Computed values

## monoclinic CuHgO2 (space group #12)
HSE06 hybrid DFT results
calculated band gap: 2.5 eV

## tetragonal LaMgTiN3 (space group #107)
r2SCAN meta-GGA results
calculated band gap: 0.9 eV

## tetragonal ordered Hg0.5Zn0.5SnSb2 (space group #82)
r2SCAN+rVV10 results
calculated band gap: 0.0 eV

## triclinic C16H2O6N16Se18S2 (space group #2)
HSE06+D3 results
calculated band gap: 1.5 eV

## tetragonal AlRuO4 (space group #109)
HSE06 hybrid DFT results
calculated band gap: 1.5 eV

## orthorhombic LiNiMnO4 (space group #74)
r2SCAN+U results
calculated band gap: 0.4 eV

## tetragonal Mo25Te8 (space group #87), no spin
r2SCAN+rVV10 results
calculated band gap: 0.0 eV

## rhombohedral Tl5Si2 (space group #166)
r2SCAN meta-GGA results
calculated band gap: 0.0 eV

## LuNiO2 (space group P21/m)
r2SCANh results
calculated band gap: 2.1 eV

## orthorhombic TiIrAs (space group #62)
r2SCAN+rVV10 results
calculated band gap: 0.0 eV

## monoclinic Ni2Ga2O5 (space group #12)
r2SCAN+U results
calculated band gap: 2.8 eV

## tetragonal Sc3Co2Pd4Sn3 (space group #139)
r2SCAN meta-GGA results
calculated band gap: 0.0 eV

## cubic Ti2MnCo (space group #225)
r2SCAN meta-GGA results
calculated band gap: 0.0 eV

## trigonal zinc tin nitride (space group #156)
r2SCAN+rVV10 results
calculated band gap: 1.0 eV

## LaCr3As3 (space group P63/mmc)
r2SCAN+rVV10 results
calculated band gap: 0.0 eV

## rhombohedral NaInSe2 (space group #166)
HSE06 hybrid DFT results
calculated band gap: 1.8 eV

## triclinic AlWO4 (space group #2)
HSE06 hybrid DFT results
calculated band gap: 1.7 eV

## CsBaSi2NH6F22 (space group P1)
HSE06 hybrid DFT results
calculated band gap: 6.9 eV

## Th5CdAs4 (space group R-3m)
HSE06 hybrid DFT results
calculated band gap: 0.0 eV

## orthorhombic TiAgAu2P5 (space group #47)
r2SCAN+rVV10 results
calculated band gap: 0.0 eV

## tetragonal copper niobate (space group #141)
r2SCAN meta-GGA results
calculated band gap: 1.2 eV
measured: CuNb2O6 (phase not stated): band gap = 1.9 eV

## monoclinic NiHf2N3 (space group #12)
r2SCAN meta-GGA results
calculated band gap: 0.1 eV

## rhombohedral CrRu4Ga2Al (space group #166)
r2SCAN meta-GGA results
calculated band gap: 0.0 eV

## monoclinic TiSnO2 (space group #11)
r2SCAN+U+rVV10 results
calculated band gap: 0.0 eV